1. LaMo2Ga2C (P4/mmm): r2SCAN meta-GGA calculated density 7.725 g cm⁻³, average distance from each atom to its closest neighbor 2.391 Å, a 4.207 Å, cell parameter along the c axis 5.858 Å, Ga-site bond length averaged over the 5 nearest neighbours 2.650 Å
2. La2Zn3Hg3Si2 (C2): r2SCAN meta-GGA calculated density 8.933 g cm⁻³, average distance from each atom to its closest neighbor 2.658 Å, a 6.172 Å, b-axis lattice constant 11.00 Å, cell parameter along the c axis 6.198 Å, cell angle beta (conventional cell) 90.30 deg
3. ZnPbSn$_{2}$Te$_{4}$ (P2/m): r2SCAN meta-GGA calculated density 6.899 g cm⁻³, average distance from each atom to its closest neighbor 3.061 Å, a 7.620 Å, b-axis lattice constant 4.431 Å, cell parameter along the c axis 7.704 Å, cell angle beta (conventional cell) 109.2 deg
4. K$_{2}$PbZnF$_{6}$ (Fm$\bar{3}$m): r2SCAN meta-GGA calculated density 4.531 g cm⁻³, average distance from each atom to its closest neighbor 2.273 Å, a 8.799 Å, K-site bond length averaged over the 12 nearest neighbours 3.116 Å
5. Zn$_{2}$CuAs (Fm$\bar{3}$m): r2SCAN meta-GGA calculated density 7.301 g cm⁻³, average distance from each atom to its closest neighbor 2.709 Å, a 6.257 Å, Zn-site bond length averaged over the 8 nearest neighbours 2.709 Å
6. NaBa2AgBr6 (R3): r2SCAN meta-GGA calculated density 4.219 g cm⁻³, average distance from each atom to its closest neighbor 2.943 Å, a 7.784 Å, average distance from Ba to its 6 nearest neighbors 3.249 Å
7. Mg$_{3}$NiO$_{4}$ (Pm$\bar{3}$m), -3% uniaxial strain along [110]: HSE06 hybrid DFT calculated density 4.497 g cm⁻³, average distance from each atom to its closest neighbor 2.069 Å, shortest Mg nearest-neighbour distance 2.069 Å, longest Mg–neighbour distance in the first coordination sphere 2.111 Å, mean ε$_{trans}$ 0.629 %
8. Sc$_{3}$In$_{4}$Si$_{2}$ (P$\bar{6}$2m): r2SCAN meta-GGA calculated density 5.688 g cm⁻³, average distance from each atom to its closest neighbor 2.769 Å, a 7.364 Å, cell parameter along the c axis 4.043 Å, d$_{avg}$ (In site to first-shell neighbours) 3.099 Å
9. Ta$_{2}$ZrCN$_{2}$ (P3m1): r2SCAN meta-GGA calculated density 12.08 g cm⁻³, average distance from each atom to its closest neighbor 2.212 Å, a 3.174 Å, cell parameter along the c axis 7.769 Å, Ta-site bond length averaged over the 6 nearest neighbours 2.212 Å
10. Bi$_{2}$InTe$_{4}$Cl (C2/m): DFT (PBEsol) calculated density 7.018 g cm⁻³, average distance from each atom to its closest neighbor 2.958 Å, a 14.04 Å, b-axis lattice constant 4.280 Å, cell parameter along the c axis 10.08 Å, cell angle beta (conventional cell) 122.6 deg
11. Mg6GeO8 (Fm-3m), -1.5% biaxial strain in the (001) plane: r2SCAN meta-GGA calculated density 4.003 g cm⁻³, average distance from each atom to its closest neighbor 1.988 Å, shortest O nearest-neighbour distance 1.898 Å, longest O–neighbour distance in the first coordination sphere 2.120 Å, strain perpendicular to the (001) plane 1.015 %
12. Y$_{3}$InN (Pm$\bar{3}$m), +1.5% biaxial strain in the (001) plane: r2SCAN meta-GGA calculated density 5.770 g cm⁻³, average distance from each atom to its closest neighbor 2.615 Å, shortest Y nearest-neighbour distance 2.388 Å, longest Y–neighbour distance in the first coordination sphere 2.441 Å, strain perpendicular to the (001) plane -0.706 %
13. fluorite-type nickel disilicide, -0.75% biaxial strain in the (110) plane: r2SCAN meta-GGA calculated density 4.933 g cm⁻³, average distance from each atom to its closest neighbor 2.318 Å, shortest Ni nearest-neighbour distance 2.318 Å, longest Ni–neighbour distance in the first coordination sphere 2.330 Å, strain perpendicular to the (110) plane 0.615 % [experiment: unstrained NiSi2 (cubic, Fm-3m): density = 4.8 g/cm³ (calculated from X-ray lattice constants)]
14. CTiV (P3m1), 1 + 1 superlattice: DFT (PBEsol) calculated density 5.308 g cm⁻³, average distance from each atom to its closest neighbor 2.042 Å, a 2.930 Å, cell parameter along the c axis 4.664 Å, average distance from V to its 3 nearest neighbors 2.013 Å, average distance from Ti to its 3 nearest neighbors 2.099 Å
15. Ca$_{3}$BrCl$_{5}$ (Amm2): r2SCAN meta-GGA calculated density 2.826 g cm⁻³, average distance from each atom to its closest neighbor 2.834 Å, a 4.354 Å, b-axis lattice constant 12.15 Å, cell parameter along the c axis 8.384 Å, Ca-site bond length averaged over the 9 nearest neighbours 3.093 Å
16. ZrNbWAl$_{9}$ (Fmm2): DFT (PBEsol) calculated density 5.361 g cm⁻³, average distance from each atom to its closest neighbor 2.685 Å, a 5.425 Å, b-axis lattice constant 8.569 Å, cell parameter along the c axis 16.28 Å, Zr-site bond length averaged over the 12 nearest neighbours 2.832 Å
17. MgYNO (P4/mmm): HSE06 hybrid DFT calculated density 4.732 g cm⁻³, average distance from each atom to its closest neighbor 2.249 Å, a 3.343 Å, cell parameter along the c axis 4.498 Å, Y-site bond length averaged over the 6 nearest neighbours 2.325 Å
18. RbKCu$_{2}$O$_{2}$ (Amm2): HSE06 hybrid DFT calculated density 3.376 g cm⁻³, average distance from each atom to its closest neighbor 2.137 Å, average distance from K to its 2 nearest neighbors 2.770 Å, average distance from Rb to its 2 nearest neighbors 2.774 Å
19. Ga$_{3}$Al$_{4}$N$_{7}$ (R3m): r2SCAN meta-GGA calculated density 4.545 g cm⁻³, average distance from each atom to its closest neighbor 1.903 Å, a 3.129 Å, cell parameter along the c axis 53.67 Å, N-site bond length averaged over the 4 nearest neighbours 1.917 Å
20. SrGeP$_{2}$ (I$\bar{4}$2d): r2SCAN meta-GGA calculated density 3.794 g cm⁻³, average distance from each atom to its closest neighbor 2.507 Å, a 6.963 Å, cell parameter along the c axis 8.024 Å, Sr-site bond length averaged over the 4 nearest neighbours 3.071 Å
21. Zn6S2Te3Se (P1): r2SCAN meta-GGA calculated density 5.227 g cm⁻³, average distance from each atom to its closest neighbor 2.429 Å, a 7.087 Å, b-axis lattice constant 7.098 Å, cell parameter along the c axis 7.098 Å, average distance from Se to its 4 nearest neighbors 2.482 Å
22. In$_{2}$BAl$_{2}$N$_{5}$ (R3m): r2SCAN meta-GGA calculated density 5.250 g cm⁻³, average distance from each atom to its closest neighbor 1.831 Å, a 3.178 Å, cell parameter along the c axis 39.53 Å, B-site bond length averaged over the 4 nearest neighbours 1.804 Å
23. SnWS$_{2}$Te$_{2}$ (P3m1): r2SCAN+rVV10 calculated density 6.813 g cm⁻³, average distance from each atom to its closest neighbor 2.671 Å, a 3.402 Å, cell parameter along the c axis 15.12 Å, Sn-site bond length averaged over the 3 nearest neighbours 2.524 Å
24. Pt$_{2}$CuGe (Cmmm): DFT (PBEsol) calculated density 15.49 g cm⁻³, average distance from each atom to its closest neighbor 2.666 Å, a 5.567 Å, b-axis lattice constant 7.037 Å, cell parameter along the c axis 2.881 Å, Ge-site bond length averaged over the 12 nearest neighbours 2.721 Å